Computed values

| compound | space group | case | theory | lowest optical phonon frequency at Γ (imaginary shown as negative) [cm⁻¹] |
|---|---|---|---|---|
| Pd3Mo | P6_3/mmc, no. 194 | - | DFT (PBEsol) | 98.95 |
| Co4Hf3Ge4 | Immm, no. 71 | - | DFT (PBEsol) | 78.23 |
| RuHf3Sr4O12 | P4/mmm, no. 123 | - | SevenNet-0 (machine-learned potential) | 26.45 |
| SrMg2Hg2 | I4/mmm | - | HSE06 hybrid DFT | 48.84 |
| Ni5CuIn9 | P31m | - | PET-OMat-S (machine-learned potential) | 40.09 |
| YLuCd2P2O2 | P2/m | - | MACE-MPA-0+D3(BJ) (machine-learned potential) | 42.72 |
| CuLaSb | P6_3/mmc, no. 194 | - | PET-MAD-S 1.6 (machine-learned potential) | 43.23 |
| AuK4I2Cl | P-1, no. 2 | - | PET-MAD-S 1.6 (machine-learned potential) | 25.63 |
| Ta2ZrSiC4 | P3m1, no. 156 | - | PET-MAD-S 1.6 (machine-learned potential) | 74.16 |
| PbZn3Te4 | P-43m, no. 215 | - | WC | 30.31 |
| HfS2 | - | free-standing 2D crystal | DFT (PBEsol) | 155.9 |
| Ni3Fe4Co2 | C2/m, no. 12 | - | PET-OMat-S (machine-learned potential) | 93.23 |